DFT results

M08-HX predicts that monoclinic LaInCu2Te4 (P2/m) (at the lattice parameters of YInCu2Te4) has a strong-absorption onset (α = 10 μm⁻¹) of 3.171 eV, a spectral reflectance at 589 nm of 24.98 %, a RI at 589 nm of 2.998, an imaginary refractive index (589 nm) of 0.000, a RI at 193 nm of 2.634 and an imaginary refractive index (193 nm) of 2.250.